Calculations on GaN: GaN with 4 H added, structure 74d8e1 with PBEsol yield a total energy change from the initial state of -4.01 eV. Calculations on HfO2: monoclinic HfO2 with 2 C and 1 N added, and 1 O removed, in charge state +1, structure 4424c3 with PBEsol yield a total energy change from the initial state of -2.20 eV. Calculations on In2O3: In2O3 with 1 Al, 1 N and 2 H added, and 1 In removed, in charge state −1, structure c5e08f with r2SCAN yield a total energy change from the initial state of -4.45 eV. With r2SCAN, we obtain for Si: silicon with 2 C and 1 H added, and 2 Si removed, in charge state +1, structure c23e7e a total energy change from the initial state of -2.59 eV. Calculations on Al2O3: α-Al2O3 with 1 C and 2 H added, structure 918e52 with PBEsol yield a total energy change from the initial state of -5.74 eV. Calculations on SiC: 4H-SiC with 2 N and 1 H added, and 3 C removed, in charge state +1, structure e4a4a5 with PBEsol yield a total energy change from the initial state of -2.05 eV. Calculations on Ge: germanium with 1 B and 1 N added, and 3 Ge removed, in charge state −1, structure 604e18 with PBEsol yield a total energy change from the initial state of -0.43 eV. With PBEsol, we obtain for AlN: AlN with 1 B, 1 Sc and 1 H added, and 2 Al removed, in charge state −1, structure cb25fe a total energy change from the initial state of -1.87 eV. With r2SCAN, we obtain for WS2: monolayer WS2 with 3 S removed, structure 021dd7 a total energy change from the initial state of -0.44 eV. With PBEsol, we obtain for MgO: MgO with 1 B and 1 N added, and 2 Mg and 1 O removed, in charge state −2, structure 2877aa a total energy change from the initial state of -0.45 eV. Calculations on InP: InP with 1 Be, 1 Mg and 2 H added, and 2 In removed, structure 1283f8 with PBEsol yield a total energy change from the initial state of -0.41 eV. With PBEsol, we obtain for SiO2: α-quartz with 1 O, 1 P and 3 H added, and 1 Si removed, in charge state +1, structure 10312a a total energy change from the initial state of -1.36 eV. Calculations on Ru: the Ru(0001) surface with 1 B and 2 C added, structure e03b56 with PBEsol yield a total energy change from the initial state of -0.18 eV. With r2SCAN, we obtain for ZrO2: monoclinic ZrO2 with 1 C, 1 N and 1 H added, and 1 O removed, structure adda6c a total energy change from the initial state of -1.01 eV. Calculations on Cu: the Cu(100) surface with 2 Cu and 1 Si added, structure 27e850 with PBEsol yield a total energy change from the initial state of -0.56 eV.